compound, space group, system, functional, remark, result, experimental value
HfSnP2I2, Pm, "biaxial ε∥ = -3%, (100) plane", PBE+D3(BJ), -, "density of states within about 0.2 eV of the Fermi level 0.317 states/eV per atom; energy relative to the unstrained cell 12.62 meV/atom; mean in-plane stress, positive in tension -2.541 GPa", -
HfTi3VN5, R3m, -, SevenNet-l3i5 (machine-learned potential), without LO-TO splitting, highest zone-center phonon frequency 604 cm-1, -
SrTi2SnO6, P4/mmm, -, HSE06, -, calculated smallest direct gap 2.662 eV, -
Al2PAs, P3m1, uniaxial strain ε = +1% along [0001], PBE, -, hole mass (harmonic mean over directions) 0.362 m_e, -
Al2PN, P-4m2, -, PBE, -, elastic constant C44 86.47 GPa, -
Ruddlesden-Popper Sr3Mn2O7, -, -, PBEsol, -, density 5.629 g/cm³; mean distance to the nearest neighbour 2.061 Å; lattice constant a 3.789 Å; lattice constant c 19.92 Å; mean distance from the Mn site to its 6 nearest neighbours 1.900 Å, -
NaLaTi2O6, I-42m, -, PBEsol, -, volume 11.4 Å³/atom, -
zincblende SiGe, -, -, LDA, -, longitudinal speed of sound in a polycrystal 6.454 km/s; transverse speed of sound in a polycrystal 3.923 km/s; elastic Debye temperature 470.8 K, -
W4SeS7, Cm, -, PBE0@PBE, -, calculated smallest direct gap 2.712 eV, -
Ge5STe4, Cm, -, HSE06@PBE, -, calculated band gap 0.76 eV, -
CaSnSe2Te, -, "sheet, on the lattice of PbSnSe2Te", rev-vdW-DF2, doubtful, work function 5.55 eV, -
YNiBi, F-43m, lattice fixed to that of YPtBi, PBEsol, -, net magnetic moment 0.00 μB/atom, -
InAl2Sb3, P3m1, -, PBEsol, -, elastic Debye temperature 245.7 K, -
InAlO3, R3, -, PBE, -, mean electron effective mass 0.28 m_e, -
wurtzite GaP, -, "+2.4% [11-20] uniaxial strain, lateral dimensions fixed", PBE, -, "hole mass (harmonic mean over directions) 0.215 m_e; energy relative to the unstrained cell 5.341 meV/atom; uniaxial stress, positive in tension 3.355 GPa", unstrained GaP (F-43m): hole mass = 0.5 m_e (298 K)
MgZn7S6Se2, P3m1, -3% biaxial strain in the (0001) plane, PET-OMat-S (machine-learned potential), -, "energy relative to the unstrained cell 16.59 meV/atom; mean in-plane stress, positive in tension -4.287 GPa", -
NaLiNb2O6, R3, "+3.6% biaxial strain in the (0001) plane, other dimensions held", PBEsol, -, "energy relative to the unstrained cell 17.58 meV/atom; mean in-plane stress, positive in tension 6.519 GPa", -
Mn2SbPb, P-6m2, +1% biaxial strain in the (0001) plane, PBE, -, net magnetic moment 1.63 μB/atom, -
Pb4Sn2Sb2O13, Imm2, -, PBEsol, -, volume 14.2 Å³/atom, -
W2MoReS8, P-6m2, at p = 2 GPa, r2SCAN+D3(BJ), -, volume 17.2 Å³/atom, -
rocksalt YSb, Fm-3m, lattice fixed to that of YBi, PBE+SOC, -, density of states within about 0.2 eV of the Fermi level 0.142 states/eV per atom, -
antiperovskite Mn3AlN, -, -, PBEsol, -, formation energy -0.50 eV/atom, -
WS2, P63/mmc, "+3.6% (0001) biaxial strain, out-of-plane dimension fixed", HSE06, -, calculated band gap 1.09 eV, "WS2 (P63/mmc): band gap = 1.3 eV (single crystal, p-type)"
Ge4Se3Te, Pm, "biaxial ε∥ = -1%, (001) plane", r2SCAN+rVV10, -, volume 24.5 Å³/atom, -
cubic antiperovskite Ba3NSb, Pm-3m, -, MACE-MPA-0 (machine-learned potential), -, lowest optical phonon at the zone centre (negative if imaginary) -79.70 cm⁻¹, -
SnSi2, P6/mmm, -, MS2, doubtful: it includes the strain energy of another functional's geometry, energy relative to the P3m1 structure 361.3 meV/atom, -
KMgYN2, P-4m2, at p = 3 GPa, mBJ, -, calculated band gap 2.91 eV, -
KHoCrO4, P212121, -, PBE+U, -, lattice constant a 5.618 Å; lattice constant b 6.791 Å; lattice constant c 9.748 Å, -
La4Ni3Sn8, Pmm2, -, PBE, -, "calculated gap between filled and empty bands at the mesh's k-points, which can be wider than the band gap (0 if under 0.1 eV) 0.00 eV", -
Cd3SSeTe, Cc, -, PBE+D3(BJ), doubtful, hole mass (harmonic mean over directions) 0.196 m_e, -
Mg2SnCdS4, P4/mmm, -, MACE-MPA-0 (machine-learned potential), -, volume 20.8 Å³/atom, -
Sc2InN3, P-3m1, -, LDA, -, lowest optical phonon at the zone centre (negative if imaginary) 122.5 cm⁻¹, -